Simulation summary

hydrogen-terminated GaN(0001) surface, reaction NH2(g) + H* → NH3(g) (abstraction by a radical) at a surface Ga atom, H coverage of 3/4 monolayer, surface supercell of 1.05 nm² / r²SCAN+rVV10 (remark: this method missed its lab check on barriers) / forward reaction barrier from the adsorbed state: 0.03 eV / ΔE‡ measured from the infinitely separated reactants: -1.75 eV / reverse barrier height with respect to the products in their adsorbed state: 1.46 eV / maximum uphill energy along the full pathway through desorption, from any state to any later one: 1.97 eV
Si substituting for Co at the coincidence interface of Si-terminated CoSi2(111) with N-terminated WC-type TaN(0001), interface supercell with 7:12 surface cells, twist 10.9°, TaN strain components -2.2% and -2.2%, 1 antisite atom per 0.86 nm² / r²SCAN (remark: not checked against measurements; an idealized interface, with no sites tried inside the TaN; a lower structure may exist; the clean interface may be only metastable; the conductor would break within itself first; the fracture surfaces are metastable) / free-surface segregation energy of an antisite atom from a substitutional site in bulk CoSi2 to the CoSi2 fracture surface (negative if bound): -1.47 eV
Me3Al adsorbed on Ge(100)-(2×1) terminated by one H on each dimer atom, molecular adsorbate, areal density 0.78 nm⁻² / r²SCAN+rVV10 / adsorption-induced deformation energy of the surface: 0.04 eV / deformation energy of the adsorbate: 0.06 eV / interaction energy between the distorted adsorbate and distorted surface: -0.68 eV / adsorption energy contribution from nonlocal vdW correlation: -0.31 eV
substrate-free Hf0.5Zr0.5O2 film 3 cation layers thick, cut parallel to the (-111) plane of the monoclinic P21/c crystal, hafnium and zirconium occupying alternate planes, 4 H2O added to each face of the 44 Å² cell / r²SCAN+rVV10 (remark: not checked against measurements) / mean metal–ligand bond distance ⟨d⟩ in metal layer 1 numbered from the surface and averaged over the two faces: 2.143 Å / mean metal–ligand bond distance ⟨d⟩ in metal layer 2 numbered from the surface and averaged over the two faces: 2.135 Å
InGaZnO4 quenched into the amorphous state at 270 K ps⁻¹, O atom (bonded to 2 In and 2 Ga; 2.62 Å from the defect) at interstitial H (charge -1; as a hydroxyl; nearest metals Ga at 2.4 Å, In at 2.6 Å, In at 2.6 Å, Zn at 3.0 Å and Ga at 3.2 Å) / HSE06 on r²SCAN geometries (remark: such values missed their lab check; a learned potential made the glass; it may ionize in a larger cell; metals trap two of the electrons, and in HSE06 such forms are almost never as stable as charge +1; includes a lasting rearrangement of the glass) / C_Q(¹⁷O): -2.81 MHz
pristine RuAl(110), surface Al atom (bonded to 6 Ru and 2 Al, and to N and Si of the adsorbate; 0.2 Å above the adsorbate-free surface's top heavy atom) beside reacted SiH2(NMe2)2 (split into C4H12N2Si (on Al and Ru) and 2 × H (on Ru)), adsorbed at an areal density of 1.00/nm² / PBEsol ΔSCF on r²SCAN+rVV10 geometries (remark: its lab check passed, but had no case like this; its calibration, in a metal, may not carry over; other products may be lower) / binding energy of the Al 2p3/2 photoemission line (zero at the Fermi level, calibrated using one measured line): 72.29 eV
Al-doped wurtzite Ga0.75Sc0.25N with Al on 33.3% of cation sites, fully relaxed, single Ga20Al16Sc12N48 SQS / LDA / a: 3.221 Å / lattice parameter c: 5.063 Å
(2×1)-reconstructed Si(100) surface with each dimer atom capped by a single Cl, etch step (*Si)2(*SiCl)SiCl + HF(g) → (*Si)2(*SiCl)SiF + HCl(g) (HF replacing Cl), cell area 1.18 nm² / r²SCAN+rVV10 / new Si-F bond length in the product: 1.60 Å
Cu (Fm-3m), free-standing 2.27 nm thick (111) film, 11 atomic layers / PBEsol on rescaled r²SCAN geometries (remark: this method missed its lab check on elements' work functions) / workfunction ϕ: 4.93 eV
gaseous CrO2Cl2 / ωB97X-D3(BJ) / permanent electric dipole moment (μ): 0.34 D
methylated amorphous SiO2 (a model of SiOCH), with 2.8 Si-CH3 and 1.4 OH per nm², reaction [C4H12NSi]* + Ru(C6H6)(chd) → [C4H12NSi]Ru(C6H6)* + chd (Ru(C6H6)(chd) = (benzene)(1,3-cyclohexadiene)ruthenium) at a full inhibitor layer of bis(dimethylamino)dimethylsilane (bound by SiMe2(NMe2)2 + H* → SiC4H12N* + C2H7N; 0.7 per nm²), 1.45 nm² cell / ωB97M-V//r²SCAN+rVV10 (remark: not checked against measurements; one patch of a glass that a learned potential made; the slab may have a lower form) / ΔE_rxn (separated reactants → separated products): 2.01 eV
Ru(0001) (clean surface), reaction Hf(NMe2)4 → Hf(NMe2)3* + NMe2* (Hf(NMe2)4 = tetrakis(dimethylamido)hafnium) at a full inhibitor layer of 1,2,4-triazole (bound by triazole → C2H3N3*; 3.8 per nm²), less one molecule per cell,, surface cell area 1.57 nm² / rev-vdW-DF2//r²SCAN+rVV10 (remark: not checked against measurements; the inhibitors move aside, over an unknown barrier) / reaction energy before product desorption, relative to the separated reactants: -1.48 eV